DFT results

HSE06@PBE run on silver carbonate (P2_1/m) finished: calculated E_gap = 1.82 eV; vs experiment: band gap = 2.5 eV (monoclinic)
PBEsol run on SnSi3C4 (Amm2), +1.6% uniaxial strain along [100] finished: hole effective mass (harmonic mean over directions) = 0.449 m_0, E(ε) − E(0) = 3.295 meV per atom, uniaxial tensile stress (negative in compression) = 5.671 GPa